First-principles data

Within r²SCAN+rVV10, the reaction GaCl3(g) → GaCl2* + Cl* (dissociative adsorption; GaCl2 goes to the Sb atom and Cl to the Al atom) at two bonded surface atoms (bare Al and bare Sb) on clean (110)-oriented AlSb surface (surface cell area 1.61 nm²) (remark: not checked against measurements) is found to have an energy of adsorption before reaction, with negative values for bound states of -2.52 eV. Within RPBE, a N dopant on a Se site (N_{Se}) in 2H-WSe₂ (2H polytype, at the measured lattice, charge -1, C3v symmetry, local vibrational mode: the highest of 3, 2-fold degenerate) is found to have a vibrational frequency in the harmonic approximation of 561 1/cm. gaseous SiI(OMe)3 (name: iodotrimethoxysilane) was studied in binary-encounter-Bethe (BEB) theory on G0W0 levels//ωB97X-D3(BJ) (remark: not checked against measurements), where its electron collisional ionisation rate coefficient in a Maxwellian plasma with kT_e = 2 eV equals 5.7e-16 m³/s, its electron collisional ionisation rate coefficient in a Maxwellian plasma with kT_e = 3 eV equals 4.6e-15 m³/s, its electron collisional ionisation rate coefficient in a Maxwellian plasma with kT_e = 5 eV equals 3e-14 m³/s and its electron collisional ionisation rate coefficient in a Maxwellian plasma with kT_e = 10 eV equals 1.5e-13 m³/s. Within r²SCAN+rVV10//rev-vdW-DF2, SiH2I2 adsorbed on Si-terminated IrSi(011) (axes b < a < c) precovered with 2.5 CH2CHCH2 per nm² (1.57 nm² cell) (remark: the same calculation in rev-vdW-DF2 missed its lab check on clean surfaces; it may split as it lands) is found to have a chemisorption or physisorption energy (negative if bound) of -0.49 eV. A C atom (in C6H18BiClSbSi2; bonded to 3 H and Si; one of 6 alike) of the adsorbed product of the step O-BiCl2* + Sb(SiMe3)3 → O-BiCl(Sb(SiMe3)2)* + SiMe3Cl (earlier: BiCl3 binds at O-H and loses Cl as HCl) on low-cristobalite SiO₂ (101) facet terminated by single silanols at 4.9/nm² (adsorbed at an areal density of 0.61/nm²) was studied in PBEsol ΔSCF on r²SCAN+rVV10 geometries (remark: not checked against measurements; the product may have lower forms; less sure, as electrons probably drifted into a level that the hole pulls down), where its core-level C 1s binding-energy shift (relative to C bonded to 3 H and Si in gaseous Sb(SiMe3)3) equals -0.09 eV. Within DD-PBE0 on r²SCAN geometries, an Ni atom inserted into amorphous Al₂SiO₅ (mean over the most stable site of each cell) (remark: not checked against measurements; a learned potential made the glass) is found to have an E(+/2+) - E_VBM of 4.49 eV and an E(-/+) - E_VBM of 5.77 eV. Within DFT-LDA, BaZrO₃ in the perovskite structure with 1 La and 1 N substituting for Ba and O, respectively, per 8 f.u. (most favorable arrangement found, cell and ions relaxed, space group P1, referred to pseudo-cubic axes a ≤ b ≤ c) (remark: not checked against measurements) is found to have an a of 4.116 angstrom, a cell length b of 4.119 angstrom, a lattice parameter c of 4.172 angstrom, a cell volume divided by the number of formula units of 70.74 Å3, an average M–X–M angle between connected octahedra of 165.4 degrees and a maximum absolute deviation of the lattice angles α, β, γ from 90° of 0.2 degrees. An O atom (bonded to 2 In, 1 Ga and 1 Zn; 2.82 Å from the defect) at an O vacancy with one H 2.4 Å away (charge -1; as H on metal; the missing O was bonded to 2 In, 1 Ga and 1 Zn; the metals nearest to the vacant site are In at 1.7 Å, Ga at 1.9 Å, Zn at 2.3 Å, In at 2.6 Å and Zn at 3.4 Å) in amorphous In-Ga-Zn-O (In:Ga:Zn = 1:3:6) was studied in r2SCAN meta-GGA (remark: not checked against measurements; a learned potential made the glass; it may ionize in a larger cell; metals trap two of the electrons, and in HSE06 such forms are almost never as stable as charge +1; without the cell's charged background, about 0.2 eV higher per unit of positive charge; with the core hole its sign may differ), where its O 1s XPS binding energy shift (initial-state approximation) referenced to the mean of all O sites in the defect-free film equals -0.47 eV and its initial-state contribution to the O 1s binding energy shift, referenced to the same atom with no defect present equals 0.05 eV. Mo(CH₂CHCH₂)(CO)₂(a) → Mo(CH₂CHCH₂)(CO)(a) + CO(a) on the molybdenum (111) surface was studied in harmonic transition-state theory on r²SCAN+rVV10//rev-vdW-DF2 (remark: the same calculation in rev-vdW-DF2 missed its lab check on barriers; a lower minimum than the products' lies just after the saddle), where its log10 of the reverse rate coefficient in s⁻¹ per surface site at 300 °C, for unit coverages of the reacting species equals 12.3. Within r²SCAN+rVV10 on rev-vdW-DF2 geometries, an ordered monolayer of the thiol C18H38S (R-SH → RS* + ½ H2, R = octadecyl) on pristine (111) facet of Ni (3.85 × 10¹⁴ molecules/cm², 1 per cell) (remark: not checked against measurements; uncertain by about 0.2 μB) is found to have a spin moment of the ferromagnetic slab after coating minus that before of -0.4 μB per molecule. The S–B complex (S_{C}–B_{C}) in 4H-SiC (most favourable atomic arrangement for each defect charge) was studied in HSE06 hybrid DFT (remark: its two charges lie on unlike sites or axes; not checked against measurements), where its E(0/+) - E_VBM equals 2.86 eV, its rate of change with pressure of E_T − E_V for the (+1/0) level equals 5 meV/GPa and its pressure dependence of the (+1/0) level depth below E_C, d(E_C − E_T)/dP equals -2 meV/GPa. A Zn atom (bonded to 4 O; 2.51 Å from the defect) at an O vacancy (charge +2; the missing O was bonded to 1 Ga and 3 Zn; nearest metals Ga at 2.1 Å, Zn at 2.3 Å, Zn at 2.4 Å, Zn at 2.5 Å and Zn at 3.2 Å) in amorphous Ga-Zn oxide (Ga:Zn = 1:2) was studied in LAK on r²SCAN geometries (remark: such values missed their lab check; a learned potential made the glass), where its ⁶⁷Zn quadrupolar coupling constant C_Q equals 25.2 MHz. Within r²SCAN+rVV10, the reaction H2S(g) → S(surface) + H2(g) on clean Ir(100) surface after uptake of 6.8 S atoms/nm² (surface unit cell of 1.18 nm²) (remark: this method missed its lab check) is found to have an average ΔE of reaction over the coverage range from zero to the present coverage of -2.77 eV. Anti-site disordering in Ni₃Si in Pm3̄m, cubic (S = 0.74 on a scale from 0 (random) to 1 (ordered), ferromagnetic start, no lattice vibrations, directional average) was studied in r²SCAN + Kubo-Greenwood on PBEsol geometries (remark: not checked against measurements; unreliable and perhaps mostly an artifact, as the method gives even the perfect crystal a sizable resistivity; the host has few or slow carriers, so it may be off severalfold; this functional tends to overestimate metals' moments), where its residual electrical resistivity of the up-spin subband alone (initial moments taken as spin up) equals 250 uOhm cm and its single-spin-channel residual resistivity ρ_0 (spin antiparallel to the initial magnetisation) equals 300 uOhm cm. Within RPBE//rev-vdW-DF2, the reaction SiH3CH3* → CH3* + SiH3* on Si-terminated tetragonal MoSi2(112) precovered with 3.6 (Cp) per nm² (1.65 nm² surface supercell) (remark: the layer rearranges into a higher form than its reference, and a lower one may exist; the barrier may be too high, as the path starts above the reactants' lowest state; the search may have missed a lower arrangement of the layer) is found to have an activation energy of the reverse reaction from the separately adsorbed products of 2.48 eV. Within RPBE//r²SCAN+rVV10, initially bare anatase TiO2(001), after replacing 5.5 O per nm² by S (1.28 nm² cell) (remark: the starting surface has a lower form) is found to have a vacuum level offset between the modified and unmodified surfaces (modified minus unmodified), referenced to the bulk-like region of the slab of 1.33 eV.